tetragonal SrLaY2Ru in P4/mmm by DFT-r2SCAN → mean Bader atomic volume of strontium 27.7 Å^3, mean Bader atomic volume of lanthanum 33.8 Å^3, mean Bader atomic volume of yttrium 32.9 Å^3, mean Bader atomic volume of ruthenium 46.0 Å^3
monoclinic PtBi3 in P2_1/m by r²SCAN+rVV10 → mean Bader atomic volume of platinum 23.2 Å^3, mean Bader atomic volume of bismuth 29.3 Å^3
triclinic CoTe2I in P-1 by r²SCAN+rVV10 → magnetization M 0.0 μB per atom
Ba4GaSi3 in Pmm2 by DFT-r2SCAN → volume 33 Å³/atom
tetragonal Nb5Se4 in I4/m by DFT-r2SCAN → mean ε2 over 800–2500 nm (interband only, no Drude term) 38
CsRbSiTe2Se in C2/m by r²SCAN+rVV10 → minimum silicon–selenium bond distance d_min 2.36 angstrom, minimum silicon–tellurium bond distance d_min 2.45 angstrom, minimum rubidium–tellurium bond distance d_min 3.59 angstrom, minimum cesium–tellurium bond distance d_min 3.80 angstrom
Rb3AmP2S8 in P21 by r²SCAN+rVV10 → energy separation between the spin-up and spin-down valence band maxima 0.14 eV, CBM offset between the two spin channels 1.90 eV
hexagonal MoCrP in P-62m by DFT-r2SCAN → elastic constant C11 323 GPa, elastic constant C12 105 GPa, elastic constant C13 191 GPa, elastic constant C33 250 GPa, elastic constant C44 126 GPa